DFT results

A Cu interstitial in Mg2TeSe (space group R3m, rhombohedral) was studied in the study of a defect in DD-RSH-CAM (with r2SCAN+rVV10's lattice and size correction), where its donor level below the CBM (DD-RSH-CAM) equals 0.33 eV, its DD-RSH-CAM acceptor transition level of the defect relative to the valence band maximum equals 3.08 eV and its deepest defect level from the nearest band edge (DD-RSH-CAM) equals 0.33 eV.
Within r2SCAN+rVV10, Mg3BiSb (magnesium bismuth antimonide) (space group P3m1, trigonal) is found to have a V/N of 26.7 Å³ per atom.